DFT results

Q: What does RPBE//rev-vdW-DF2 give for the reaction Si2H6* → SiH3SiH2* + H* on Mo(110) precovered with 1.7 (CH3)3CN per nm² (1.75 nm² cell) (remark: the saddle is mainly another motion than the bond's breaking)?
A: The reverse activation energy relative to the separately adsorbed products is 2.93 eV and the transition-state energy referenced to the vapour-phase reactant is 0.59 eV.